According to r2SCAN+rVV10, Mn2CrHf2N5 (Cmc2_1) has a ΔHf of -1.26 eV/atom.

At the r2SCAN+U level, NaHf2VF11 (C2/m) shows a net spin moment of 0.00 Bohr magnetons per atom.

At the PBE level, CeHf2O6 (P42/mnm) shows a ΔHf of -3.37 eV/atom.

According to PBEsol against the same mixture, NaCu3S2 (P-42m) (compare: mixture) has a PBEsol energy relative to the mixture of competing phases of 69 meV/atom.

At the r2SCAN+U level, Rb2NiPdF6 (R-3m) shows a D_calc of 4.80 g/cm^3 and an energy relative to competing phases of 36 meV/atom.

According to r2SCAN+U, Mn2FeSbO6 (R3) has an atomic volume of 11.4 Å³/atom.

At the r2SCAN level, Ba2NiWO6 (R-3m) shows a ΔHf of -2.59 eV/atom.

In experiments on NaBO2 (hexagonal, R-3c), the density is 2.464 g/cm³. According to HSE06, NaBO2 (R-3c) has a calculated Eg^dir of 4.84 eV, a D_calc of 1.56 g/cm^3 and an energy relative to competing phases of 58 meV/atom.

At the r2SCAN level, LiCu3ZrS4 (P-43m) shows an atomic volume of 19.5 Å³/atom.

According to r2SCAN, PdBe3 (P6_3/mmc) has a net spin moment of 0.00 Bohr magnetons per atom.

At the a test of r2SCAN's magnetic order (no splitting calculated) level, Ca2PtRhO6 (C2/m) shows an average altermagnetic splitting ⟨ΔE⟩ from HSE06 of 0.000 eV.

At the optB86b-vdW level, IrSeI (P3m1) shows a net spin moment of 0.00 Bohr magnetons per atom.

At the r2SCAN level, RhO(OH) (Pmn21) shows a ΔHf of -1.02 eV/atom.

According to r2SCAN, Ti3Pd3SiP2 (P-62m) has a D_calc of 7.08 g/cm^3, an energy relative to competing phases of 43 meV/atom, a cohesive energy per atom of 5.15 eV/atom and a density of states at the Fermi level of 0.62 per eV per atom.

At the r2SCAN level, MnFeSiN3 (C2) shows a largest altermagnetic band splitting of 0.29 eV, an average altermagnetic spin splitting of 0.064 eV and an E(lowest non-altermagnetic order) − E(lowest altermagnetic order) of 0.0 meV per magnetic atom.

In experiments on CaCO3 (R-3c), the cohesive energy is 2849.3 kJ/mol (298.15 K, enthalpy of atomisation at 298 K). In experiments on CaCO3 (calcite, R-3c), the density is 2.711 g/cm³ (298 K). At the r2SCAN level, CaCO3 (P2_1) shows a D_calc of 2.80 g/cm^3 and a cohesive energy per atom of 6.06 eV/atom.